Calculated properties

NiPt₃Si₄ (space group P2₁/m) / BLYP (remark: doubtful: it includes the strain energy of another functional's geometry) / formation energy from the elements -0.40 eV/atom
NiCu2 (space group Fm-3m) / PET-OMat-S (machine-learned potential) / formation energy from the elements 0.44 eV/atom
CdSnSeTe (space group R3m) / r²SCAN+SOC (remark: doubtful: it includes the strain energy of another functional's geometry) / formation energy from the elements -0.40 eV/atom
PtPd₃Ge₂Si₂ (space group Cm) / GGA-PBEsol (remark: doubtful: it includes the strain energy of another functional's geometry) / formation energy from the elements -0.58 eV/atom